formula & space group & system & functional & remark & result \\
\hline
AgCu$_2$Al$_3$ & P2/m, no. 10 & +0.75% [100]/[010] shear strain & r²SCAN & - & mean distance to the nearest neighbour 2.606 Å; shortest distance from Ag to its first shell of neighbours 2.643 Å; longest distance from Ag to its first shell of neighbours 2.838 Å \\
Si$_4$CSn$_3$ & Pm, no. 6 & +3% [010] uniaxial strain, lateral dimensions fixed & r²SCAN & - & mean distance to the nearest neighbour 2.256 Å; shortest distance from Sn to its first shell of neighbours 2.280 Å; longest distance from Sn to its first shell of neighbours 2.778 Å \\
LiGaTe$_2$ & R$\bar{3}$m, no. 166 & using the InGaTe$_2$ cell parameters & GGA-PBE & - & mean distance to the nearest neighbour 3.002 Å; mean distance from the Li site to its 6 nearest neighbours 3.141 Å \\
ZrGeSn$_2$S$_4$Se$_4$ & P3m1, no. 156 & using the HfZrSn$_2$S$_4$Se$_4$ cell parameters & rev-vdW-DF2 & - & mean distance to the nearest neighbour 2.638 Å; mean distance from the Ge site to its 6 nearest neighbours 2.537 Å \\
Cu$_2$AgSn & Fm$\bar{3}$m, no. 225 & using the Cu$_2$NiSn cell parameters & GGA-PBEsol & - & mean distance to the nearest neighbour 2.588 Å; mean distance from the Ag site to its 8 nearest neighbours 2.588 Å \\
RbNbO$_3$ & Amm2, no. 38 & using the KNbO$_3$ cell parameters & r²SCAN & - & mean distance to the nearest neighbour 2.079 Å; mean distance from the Rb site to its 12 nearest neighbours 2.845 Å \\
TiNbCo4 & R-3m & +0.75% shear strain between [1-100] and [0001] & r²SCAN & - & mean distance to the nearest neighbour 2.439 Å; shortest distance from Nb to its first shell of neighbours 2.690 Å; longest distance from Nb to its first shell of neighbours 2.950 Å \\
Sn$_2$SeTe & R$\bar{3}$m, no. 166 & using the Pb$_2$SeTe cell parameters & GGA-PBEsol & - & mean distance to the nearest neighbour 3.102 Å; mean distance from the Sn site to its 6 nearest neighbours 3.137 Å \\
LaCuGe & P6$_3$/mmc, no. 194 & using the LaCuSn cell parameters & GGA-PBEsol & - & mean distance to the nearest neighbour 2.850 Å; mean distance from the Ge site to its 3 nearest neighbours 2.620 Å \\
Cr$_6$RuIrN$_2$ & P4/mmm, no. 123 & under biaxial strain of +3% in the (001) plane, other dimensions fixed & GGA-PBE & - & mean distance to the nearest neighbour 2.092 Å; shortest distance from Ir to its first shell of neighbours 2.735 Å; longest distance from Ir to its first shell of neighbours 2.774 Å \\
Ga$_2$SeS & Pmn2$_1$, no. 31 & - & GGA-PBEsol & doubtful & mean distance to the nearest neighbour 2.393 Å; lattice constant b 9.805 Å; lattice constant c 4.608 Å \\
Ge$_2$SSe$_3$ & - & nanosheet, using the Hf$_2$SSe$_3$ cell parameters & GGA-PBE & - & mean distance to the nearest neighbour 2.576 Å; height between the outermost atoms 3.049 Å; mean distance from the Ge site to its 6 nearest neighbours 2.599 Å \\